At the r2SCAN meta-GGA level, Y3K3Sb4 [I-43d] shows a magnetic moment of 0.00 μ_B/atom.

At the r2SCAN+rVV10 level, HfMnTe3 [R-3] shows a magnetic moment of 0.00 μ_B/atom.

At the r2SCAN+rVV10 level, MgSr2O2Br2 [I4/mmm] shows a magnetic moment of 0.00 μ_B/atom.

According to r2SCAN meta-GGA, LiBC4N4 [P-43m] has a magnetic moment of 0.00 μ_B/atom.